DFT results

formula, case, theory, remark, result
"methylated amorphous SiO2 (a model of SiOCH), with 2.8 Si-CH3 and 1.4 OH per nm²", "reaction O-H* + RuO4 → O-RuO3(OH)*, 1.45 nm² cell, gas at 10 Pa", transition-state theory on r²SCAN+rVV10, "this method missed its lab check on sticking probabilities; a lower, reacted state exists; one patch of a glass that a learned potential made; the product can fall back, so it assumes a further step that takes 1 s; the slab may have a lower form; with estimated vibrations", "log10 of the net rate per site in s⁻¹, ignoring competing reactions (150 °C) -20.7; log10 of the net rate per site in s⁻¹, ignoring competing reactions (250 °C) -19.2; log10 of the net rate per site in s⁻¹, ignoring competing reactions (350 °C) -18.2; log10 of the net rate per site in s⁻¹, ignoring competing reactions (450 °C) -17.4"
amorphous Al2O3 with 7.2×10¹⁴ OH/cm², "reaction O-H* + SiHCl3 → O-SiHCl2* + HCl, lateral cell area 1.11 nm², under 10 Pa of gas", transition-state theory on optB88-vdW//r²SCAN+rVV10, r2SCAN+rVV10 missed its lab check on sticking probabilities; includes a surface proton's move; one patch of a glass that a learned potential made; other bonds change too; the slab has a lower form, "log10 of the net rate per site in s⁻¹, ignoring competing reactions (150 °C) 4.3; log10 of the net rate per site in s⁻¹, ignoring competing reactions (250 °C) 4.3; log10 of the net rate per site in s⁻¹, ignoring competing reactions (350 °C) 4.2; log10 of the net rate per site in s⁻¹, ignoring competing reactions (450 °C) 4.1"
bare Ru(0001), "reaction [C6H17N2Si]* + HfCp(NMe2)3 → NMe2* + [C6H17N2Si]Hf(C5H5)(NMe2)2* (HfCp(NMe2)3 = (cyclopentadienyl)tris(dimethylamido)hafnium) at a full inhibitor layer of bis(dimethylamino)dimethylsilane (bound by SiMe2(NMe2)2 → SiC6H17N2* + ½ H2; 1.9 per nm²), 1.57 nm² cell, gas at 10 Pa", transition-state theory on optB88-vdW//r²SCAN+rVV10, "not checked against measurements; a structure isn't fully relaxed; from a constrained structure, not a true saddle; the final products' energy is unknown; with estimated vibrations", "log10 of the net rate per site in s⁻¹, ignoring competing reactions (150 °C) -35.7; log10 of the net rate per site in s⁻¹, ignoring competing reactions (250 °C) -30.2; log10 of the net rate per site in s⁻¹, ignoring competing reactions (350 °C) -26.5"
clean W(110), "reaction AlCl3 → AlCl2* + Cl* at a full inhibitor layer of (dimethylamino)trimethylsilane (bound by SiMe3(NMe2) → SiC5H14N* + ½ H2; 2.0 per nm²), lateral cell area 1.48 nm², under 10 Pa of gas", transition-state theory on optB88-vdW//r²SCAN+rVV10, "not checked against measurements; from a constrained structure, not a true saddle; other bonds change too; the inhibitors move aside, over an unknown barrier; the top may be a constrained point on the way into the layer; with estimated vibrations", "log10 of the net rate per site in s⁻¹, ignoring competing reactions (150 °C) 4.3; log10 of the net rate per site in s⁻¹, ignoring competing reactions (250 °C) 4.3; log10 of the net rate per site in s⁻¹, ignoring competing reactions (350 °C) 3.5"
amorphous Si3N4 with 4.3 NH2 and 4.3 NH per nm², "reaction [C6H4N3]* + MoCl5 → Cl* + [C6H4N3]MoCl4 at a full inhibitor layer of benzotriazole (bound by benzotriazole + NH2* → C6H4N3* + NH3; 3.4 per nm²), less one molecule per cell,, 1.16 nm² cell, gas at 10 Pa", transition-state theory on HSE06-D3(BJ)//r²SCAN+rVV10, not checked against measurements; its edge-sharing tetrahedra may be unusually reactive; one patch of a glass that a learned potential made; the slab has a lower form; with estimated vibrations, "log10 of the net rate per site in s⁻¹, ignoring competing reactions (250 °C) -0.3; log10 of the net rate per site in s⁻¹, ignoring competing reactions (400 °C) -0.7; log10 of the net rate per site in s⁻¹, ignoring competing reactions (550 °C) -0.9"
amorphous HfO2 with 6.7×10¹⁴ OH/cm², "reaction O-H* + Hf(NMe2)4 → O-Hf(NMe2)3* + HNMe2 (Hf(NMe2)4 = tetrakis(dimethylamido)hafnium), lateral cell area 1.19 nm², under 10 Pa of gas", transition-state theory on ωB97M-V//r²SCAN+rVV10, r2SCAN+rVV10 missed its lab check on sticking probabilities; a lower path may exist; includes a rearrangement of the surface; one patch of a glass that a learned potential made; with estimated vibrations, "log10 of the net rate per site in s⁻¹, ignoring competing reactions (150 °C) 4.1; log10 of the net rate per site in s⁻¹, ignoring competing reactions (250 °C) 4.1; log10 of the net rate per site in s⁻¹, ignoring competing reactions (350 °C) 4.0; log10 of the net rate per site in s⁻¹, ignoring competing reactions (450 °C) 4.0"